Task: estimate the PBEsol on HSE06 geometries result for substitutional B on the Ga site (B_Ga) in wurtzite gallium mononitride (space group P63mc) (charge +1, spin 1/2, about C3v symmetry, nucleus: Ga with 4 N at 1.95 Å, 2.96 Å from the atom with the most spin).
Answer: ⁶⁹Ga quadrupolar coupling constant C_Q 0.62 MHz and integrated spin magnetization in the atom's Voronoi volume -0.002 electrons

Q: What does PBEsol on HSE06 geometries give for the N interstitial (N_i) in monoclinic gallium sesquioxide (charge +1, spin 1, about Cs symmetry, nucleus: Ga with 4 O at 1.79 to 2.01 Å, 2.69 Å from the atom with the most spin)?
A: The ⁶⁹Ga quadrupolar coupling constant C_Q is 69.7 MHz and the integrated spin magnetization in the atom's Voronoi volume is 0.022 electrons.